crystal	space group	system	functional	share of the ballistic conductance (layer 1 from the top) [%]	share of the ballistic conductance (layer 2 from the top) [%]
cubic Rh (elemental rhodium)	Fm-3m, #225	unsupported (111) film with a thickness of 0.66 nm, made, 3 atomic layers, 300 K, current along [10-1], by projection on atomic spheres	DFT-r2SCAN	32.8	34.3